Simulation summary

Crystal & Space group & Case & Functional & Result & measured \\
\hline
orthorhombic MnTeO3 & Pnma & - & a study of an altermagnet's splitting in HSE06 (with r²SCAN+U's k-mesh correction) & average altermagnetic spin splitting (HSE06) 0.025 eV & - \\
hexagonal SnHgBa & P6_3/mmc & - & HSE06 hybrid DFT & calculated band gap Eg 0.00 eV & - \\
trigonal AgYTe2 & P3m1 & - & r²SCAN+rVV10 & density 5.99 g/cm3; energy of cohesion 4.18 eV atom⁻¹ & density 6.6 g/cm³ (trigonal, CuScS2 type, X-ray) \\
orthorhombic PdCs2As2 & Cmcm & - & GGA-PBE & density 5.10 g/cm3; energy above the convex hull of competing phases 213 meV atom⁻¹; energy of cohesion 2.53 eV atom⁻¹; total DOS at the Fermi energy 1.06 per eV per atom & - \\
rhombohedral SnMg4BaAs2 & R-3m & - & vdW-DF-cx & mean atomic volume 26.3 Å³/atom & - \\
rhombohedral MnLiCl3 & R3c & - & r²SCAN+U & stabilization energy of the best altermagnetic state over the best non-altermagnetic state 8.1 meV per magnetic atom & - \\
monoclinic RuGaO4 & P2_1/c & - & HSE06 hybrid DFT & mean atomic volume 10.3 Å³/atom & - \\
hexagonal AuBaSb & P6_3/mmc & - & r²SCAN+rVV10 & magnetization M 0.00 Bohr magnetons per atom & - \\
hexagonal Rh3ZrB2 & P6/mmm & - & r2SCAN meta-GGA & magnetization M 0.00 Bohr magnetons per atom & - \\
MnPtBe2 & Fm-3m & - & r2SCAN meta-GGA & modulus of rigidity (G) 64 GPa; Young's modulus (Y) 171 GPa & - \\
rhombohedral CrPdAgF6 & R3 & - & GGA-PBE & calculated smallest direct band-gap energy Eg,dir 0.46 eV & - \\
tetragonal NbMnBa2O6 & I4/mmm & - & GGA-PBE & largest atom-resolved magnetic moment 3.09 μ_B; net magnetization 0.00 T; min(E_non-FM) − EFM -23.8 meV per magnetic atom & - \\
trigonal CuLu2Se3Br & P3m1 & - & r²SCAN+rVV10 & formation energy per atom -1.61 eV atom⁻¹ & - \\
orthorhombic RuV2B2 & Cmmm & - & r2SCAN meta-GGA & mean atomic volume 9.9 Å³/atom & - \\
LaPt2Sn2 & Pmmn & - & r2SCAN meta-GGA & magnetization M 0.00 Bohr magnetons per atom & - \\
Mo2N & I41/amd & no spin & GGA-PBE & density 9.41 g/cm3; energy of cohesion 6.23 eV atom⁻¹; total DOS at the Fermi energy 0.77 per eV per atom & Mo2N (β, tetragonal, I41/amd): density 9.3 g/cm³ \\